{"formula": "gaseous WO2(NEtMe)2", "case": "name: bis(ethylmethylamido)dioxotungsten", "xc": "binary-encounter-Bethe (BEB) theory on Hartree-Fock orbitals with an ωB97M-V threshold", "remark": "not checked against measurements; Hartree-Fock's electronic state may differ from DFT's", "electron collisional ionisation rate coefficient in a Maxwellian plasma with kT_e = 2 eV [m³/s]": 4.7e-16, "electron collisional ionisation rate coefficient in a Maxwellian plasma with kT_e = 3 eV [m³/s]": 3.7e-15, "electron collisional ionisation rate coefficient in a Maxwellian plasma with kT_e = 5 eV [m³/s]": 2.6e-14, "electron collisional ionisation rate coefficient in a Maxwellian plasma with kT_e = 10 eV [m³/s]": 1.5e-13}
{"formula": "silicon-rich hydrogenated amorphous silicon nitride (SiN:H) with 13% H (modelled as Si52N56H16)", "case": "reaction Si-Si + H2O → Si-OH + H-Si of one molecule with one Si-Si bond, at one 2.58 Å bond picked as typical, with the attacked Si bonded to 3 N and 1 Si, and the leaving Si to 3 N and 1 Si at angles of 100°, 117° and 123° to the bond", "xc": "PBE0-D3(BJ) on r2SCAN+rVV10 geometries", "remark": "the glass is a bond-switching model; the highest of 2 saddles", "calculated Eg (Γ point, TS) [eV]": 3.90}